splitting of CCHCHCHC* into co-products CHCHC* and CHC* on the (100) face of iridium by optB88-vdW//rev-vdW-DF2 (remark: not checked against measurements) → surface reaction energy ΔE, each adsorbate in its own cell -0.02 eV
the reactant complex of the gas-phase protolysis WOF4 + CH3SH → WO(CH3S)F3 + HF, singlet by ωB97X-D3(BJ) → scissile W–F bond distance 1.86 Å, tungsten-fluorine bond order from Mayer analysis for the bond that the reaction breaks 0.98, scissile H–S bond distance 1.34 Å, hydrogen-sulfur bond order from Mayer analysis for the bond that the reaction breaks 0.95, d(W–S) for the bond formed by the reaction 2.81 Å, W–S Mayer BO (bond made in the reaction) 0.35
bare C54-TiSi2(001), surface Ti atom (bonded to 7 Si, and to F of the adsorbate; 0.1 Å above the adsorbate-free surface's top heavy atom) beside reacted SF4 (split into S (on Si and Ti), 3 × F (on Ti) and F (on Si and Ti)), coverage 0.64 per nm² by RPBE ΔSCF on r2SCAN+rVV10 geometries (remark: its lab check passed, but had no case like this; the thin slab distorts; the surface is metastable, as it has a lower form; other products may be lower) → ΔEB(Ti 2p3/2) relative to the substrate line 1.08 eV
rhombohedral BaTiO3 in R3m, interstitial Au by r2SCAN meta-GGA → gold Bader net charge at a total defect charge of +3 1.05 e, gold Bader net charge at a total defect charge of +1 0.39 e
wurtzite BeO in P63mc, Ga migration by the vacancy mechanism, path: the lowest for long-range travel within one plane, on Be's site, paired with a vacancy of Be, charge -1 by r2SCAN meta-GGA (remark: not checked against measurements) → migration energy barrier 1.84 eV
O vacancy with added F near the amorphous La2O3/amorphous HfO2 interface, distance from interface 1 into the amorphous HfO2: 0.5 Å by r2SCAN meta-GGA (remark: one site in one model; a lower structure may be missing; not checked against measurements) → binding energy of F relative to a free F atom (positive if bound), Fermi level at the VBM of amorphous La2O3 4.17 eV, binding energy of F relative to a free F atom (positive if bound), Fermi level at midgap of amorphous La2O3 6.04 eV
reaction MoH2Cp2* → MoHCp2* + H* on Mo(110) precovered with 4.6 H per nm², 1.75 nm² surface supercell by harmonic transition-state theory on r2SCAN+rVV10//rev-vdW-DF2 (remark: the same calculation in rev-vdW-DF2 missed its lab check on clean surfaces' barriers; an adsorbate's ring lies on the surface, and has nearly left its metal; may be too fast, as any rise to the separated fragments isn't counted) → lg(k_fwd/s⁻¹) at 200 °C 11.8, lg(k_fwd/s⁻¹) at 300 °C 12.1, lg(k_fwd/s⁻¹) at 400 °C 12.2
HCOO adsorbed on Ru(10-15) precovered with 1.8 PhEt per nm², 1.69 nm² cell, PhEt: ethylbenzene by rev-vdW-DF2 → Bader charge on the adsorbate (net) -0.66 e, change in surface work function after adsorption -0.04 eV, wavenumber of the stiffest harmonic adsorbate mode 2927 cm^-1
periclase (MgO), Ti_Mg–B_Mg, charge +2, spin 1/2, about C1 symmetry, nucleus: O with 1 Ti at 2.09 Å and 5 Mg at 2.11 to 2.12 Å, 2.09 Å from the atom with the most spin by PBEsol on HSE06 geometries → isotropic ¹⁷O hyperfine constant A_iso 2.19 MHz, uniaxial hyperfine constant b of the oxygen-17 nucleus (A∥ = a + 2b) -4.38 MHz, ¹⁷O quadrupole coupling constant 0.90 MHz, spin density integrated over the atom's Voronoi cell 0.033 electrons
Ge dangling bond (backed by three O) with Al in place of the Ge near the interface of GeO2 on Ge(001), distance from interface 2 into the amorphous GeO2: 3.6 Å by HSE06 hybrid DFT (remark: one site in one model; shallow levels aren't counted; includes a wider rearrangement of the stack) → charge state stable for all Fermi levels in the Ge band gap 0.00 e
gaseous HfCl2(OiPr), name: dichloro(isopropoxo)hafnium by G0W0@ωB97X-D3(BJ)//ωB97X-D3(BJ) (remark: not checked against measurements) → ionisation energy of occupied level 7, counted from the highest, degenerate levels grouped 13.5 eV, ionisation energy of occupied level 8, counted from the highest, degenerate levels grouped 14.2 eV, ionisation energy of occupied level 9, counted from the highest, degenerate levels grouped 14.3 eV, ionisation energy of occupied level 10, counted from the highest, degenerate levels grouped 15.4 eV, ionisation energy of occupied level 11, counted from the highest, degenerate levels grouped 16.0 eV, ionisation energy of occupied level 12, counted from the highest, degenerate levels grouped 16.9 eV
amorphous GaZnO_x (Ga/Zn = 1/1), Zn atom (neighbours O at 1.98, 1.98, 2.00, 2.15 and 2.25 Å; nearest metal Zn at 2.77 Å), pristine, quenched model 4 by r2SCAN meta-GGA (remark: not checked against measurements; a learned potential made the glass) → Zn 1s binding energy shift in the initial-state approximation, relative to the Zn mean in the pristine film -0.22 eV
(10-14) surface of CoCl2 with one extra CoCl2 unit, reaction Co(DME)* + 2 Cl* → CoCl2(DME)(g) (DME = 1,2-dimethoxyethane) at the added Co atom (originally bonded to 4 Cl), surface unit cell of 1.49 nm² by r2SCAN+rVV10 (remark: not checked against measurements) → etch product desorption energy 1.78 eV
substrate-free 1L-MoSi2N4 with one adsorbed Si atom by rev-vdW-DF2 (remark: not checked against measurements) → binding energy of the free neutral atom to the sheet (positive if bound) 0.80 eV
clean GaN(10-10) surface, O atom (bonded to C; one of 5 alike) of intact adsorbed Mo(CO)6, coverage = 1.01/nm2 by r2SCAN+rVV10 → oxygen–carbon bond length 1.17 Å, z coordinate relative to the highest non-hydrogen atom of the slab without adsorbate 2.0 Å
Ru transport along the coincidence interface of Cu(111) with TaN(0001) of WC type, Ta-terminated, 4:3 coincidence cell, rotation angle 30°, TaN strained by -0.6% and -0.6% by RPBE (remark: the same calculation in r2SCAN missed its lab check; an idealized interface; may depend on the cell's width) → energy difference between the substitutional Ru–vacancy pair on Cu sites and the most stable state of Ru there 0.57 eV
Si diffusion along the fcc Cu Σ3[1-10](111) STGB by RPBE (remark: the same calculation in r2SCAN missed its lab check) → segregation energy, E_seg, with respect to the most stable bulk site in Cu (negative for attraction) -0.01 eV
amorphous InGaZnO4 with 6.9 OH per nm², surface In atom (bonded to 5 O; 3.8 Å below the adsorbate-free surface's top heavy atom) beside the adsorbed product of the step O-H* + O-AlCl2* → (O)2AlCl* + HCl (earlier: AlCl3 monomer binds at O-H and loses Cl as HCl), coverage 0.86 per nm² by HSE06 ΔSCF on r2SCAN+rVV10 geometries (remark: its lab check passed, but had no case like this; one small patch, and a learned potential made the glass; the surface is metastable, as it has a lower form; the product may have lower forms) → ΔEB(In 3d5/2) relative to the substrate line 0.22 eV
single F atom on RhAl(110) (Al/Rh termination) with 6.9 preadsorbed Al(CH3) per nm², 1.01 nm² surface supercell by r2SCAN+rVV10//rev-vdW-DF2 (remark: the same calculation in rev-vdW-DF2 missed its lab check on clean surfaces; the surface itself rearranges; the layer rearranges into a higher form than its reference, and a lower one may exist) → surface binding energy of the adsorbate, Eb (negative if bound) -4.27 eV, adsorption energy relative to that on the clean surface (positive = destabilized) 0.29 eV
gas-phase ligand exchange CoCp2 + Al(CH3)3 → Co(CH3)Cp + Al(CH3)2Cp by PBE0-D3(BJ)//ωB97X-D3(BJ) (remark: not checked against measurements) → enthalpy of reaction at 298 K 91.5 kJ mol⁻¹
amorphous oxide with a metal composition of In:Ga:Zn = 2:3:1, O atom (bonded to 3 Ga; 2.25 Å from the defect) at interstitial H (charge -1; as H on metal; nearest metals Ga at 1.6 Å, Ga at 2.3 Å, Ga at 2.5 Å, Ga at 2.7 Å and Ga at 3.0 Å) by r2SCAN meta-GGA (remark: not checked against measurements; a learned potential made the glass; usually not the lowest form at this charge; without the cell's charged background, about 0.2 eV higher per unit of positive charge; with the core hole its sign may differ) → O 1s binding energy shift in the initial-state approximation, relative to the O mean in the pristine film 0.08 eV, defect-induced initial-state shift in the O 1s binding energy of the same atom -0.11 eV
amorphous Ga-Zn oxide (Ga:Zn = 2:1), O atom (neighbours Zn at 1.88 Å (which has 4 O), Zn at 1.91 Å (4 O), Zn at 1.95 Å (5 O); 2.32 Å from the defect) at an O vacancy (charge 0; the missing O was bonded to 2 Ga and 2 Zn; nearest metals Ga at 1.4 Å, Ga at 1.6 Å, Zn at 2.1 Å, Zn at 2.6 Å and Ga at 3.4 Å), 1 eV broadening, energy scale calibrated to ZnO's measured peak by LAK with a full core hole on r2SCAN geometries (remark: not checked against measurements; a learned potential made the glass) → cross section at the 1st of 4 maxima in the O K-edge NEXAFS spectrum 0.95 Mb, cross section at the 2nd of 4 maxima in the O K-edge NEXAFS 0.53 Mb, O K-edge XANES intensity at the top of peak 3 of 4 (as a cross section) 0.49 Mb, σ_peak (O K-edge, peak 4 of 4) 0.49 Mb
HfZrO4 in Pc, no. 7, Sc_Hf–La_Hf, polar orthorhombic phase, Hf and Zr in alternate (001) planes, charge -1, spin 1/2, about C1 symmetry, nucleus: O with 1 O at 2.08 Å, 1 Zr at 2.09 Å, 1 Sc at 2.10 Å and 1 La at 2.31 Å, with the most spin by DD-PBE0 on HSE06 geometries (remark: this charge is never the stable one) → isotropic ¹⁷O hyperfine constant A_iso -59.8 MHz, uniaxial hyperfine constant b of the oxygen-17 nucleus (A∥ = a + 2b) -85.0 MHz, ¹⁷O quadrupole coupling constant -8.90 MHz, spin density integrated over the atom's Voronoi cell 0.522 electrons
vacancy on the Ge site near the interface of HfO2/SiO2 on Si0.75Ge0.25(001) pseudomorphic to Si, 7.3 Å deep in Si0.75Ge0.25, measured from interface 4 (lower (001) face of Si0.75Ge0.25 against SiO2), 1 Ge + 3 Si neighbours by HSE06 hybrid DFT (remark: one site in one model; a nearby site is lower; a lower state of another sort isn't counted; the defect moves or rebonds away from this site; not converged with the cell's size; this method missed its lab check) → effective correlation energy U_eff at charge state +1 0.30 eV, effective correlation energy U_eff at charge state 0 0.32 eV
cubic Y2O3, substitutional manganese on the yttrium site, on Y bonded to 6 O at 2.28 Å on average, magnetization 4 μB per cell at charge 0 and 5 μB per cell at charge -1 by r2SCAN + one-dimensional multiphonon theory with HSE06 coupling (remark: the carrier changes its orbital on the way; the host also self-traps holes; from an extrapolated curve; other routes probably dominate; such values missed their lab check badly, and real capture can be far faster) → hole capture cross-section σp at 300 K via direct multiphonon emission, defect charge q = -1 before capture 1e-16 cm²
loss of one Cl atom from adsorbed SiCl3I to the Co/Si-terminated CoSi2(110) surface, leaving SiCl2I* and Cl* by r2SCAN+rVV10//rev-vdW-DF2 (remark: not checked against measurements) → surface reaction energy ΔE, each adsorbate in its own cell -1.38 eV
pristine Al(111), C atom (bonded to H and 2 C, and to Al of the surface) of intact adsorbed CoCp(CO)2, coverage = 0.91/nm2 by r2SCAN ΔSCF on r2SCAN+rVV10 geometries (remark: its lab check passed, but had no case like this; partly dissociated, with a bond stretched by over 18%) → C 1s binding energy (referenced to the Fermi level, calibrated to one measured line) 283.66 eV
amorphous oxide with a metal composition of In:Ga:Zn = 1:2:1, O atom (bonded to 1 In and 2 Ga; 3.17 Å from the defect) at an O vacancy holding two H (charge +2; as one H on metal and a hydroxyl; the missing O was bonded to 1 In, 1 Ga and 1 Zn; nearest metals Zn at 1.9 Å, Ga at 2.1 Å, In at 2.9 Å, Ga at 3.3 Å and Ga at 3.3 Å) by r2SCAN meta-GGA (remark: such values missed their lab check; a learned potential made the glass) → ¹⁷O quadrupole coupling C_Q (eQV_zz/h) 6.77 MHz, electric field gradient asymmetry parameter 0.18
second transition state in the aqueous cleavage of the Si-N bond of Si(CH3)(NH2)2-NHSiH3 (a cluster model of SiCN) by HO2⁻ (keeping its O-O bond), 3 further explicit waters, etchant at 1 mol/L, associative path; at this point: H transfer by B3LYP-D4/C-PCM → interatomic distance r(Si-N) for the bond to the departing group 1.983 Å, magnitude of the unstable-mode frequency 1052 cm^-1
Si0.5Ge0.5(100) with Si–OH and Ge–H on every dimer, alternating sides along the dimer row, surface Si atom (bonded to O and 2 Si, and to F of the adsorbate; 1.6 Å below the adsorbate-free surface's top heavy atom) beside reacted MoF6 (split into F5Mo (on Ge) and F (on Si)), coverage = 0.82/nm2 by r2SCAN ΔSCF on r2SCAN+rVV10 geometries (remark: its lab check passed, but had no case like this; one random arrangement of the alloy; other products may be lower) → Si 2p3/2 binding energy (referenced to the vacuum level of the adsorbate-free surface, calibrated to one measured line) 105.57 eV, ΔEB(Si 2p3/2) relative to the substrate line 1.93 eV, Si 2p3/2 CLS in the initial-state approximation, relative to the substrate peak 1.12 eV, final-state relaxation term in BE(Si 2p3/2) − BE(substrate Si 2p3/2) 0.81 eV
rhombohedral LaAlO3, N_O center by HSE06 hybrid DFT (remark: a further charge may be stable; not checked against measurements) → highest stable charge state 3 e, minimum stable charge state -1 e
solid Gd(C13H32N3Si2)(hmds)2 (C13H32N3Si2 has SMILES CC(C)N=C([N-]C(C)C)N([Si](C)(C)C)[Si](C)(C)C), molecular solid in P21/c, primitive cell of 4 formula units, assumed to pack like the corresponding cerium compound by PBE0-D4//rev-vdW-DF2 (remark: the same calculation in rev-vdW-DF2 missed its lab check on differences between like compounds) → magnitude of the static lattice energy (vibrations neglected) 134.8 kJ mol⁻¹, subl. enthalpy (298 K, ΔE_static − 2RT approximation) 129.9 kJ mol⁻¹, D4 contribution to ΔE_sub (static) 174.2 kJ mol⁻¹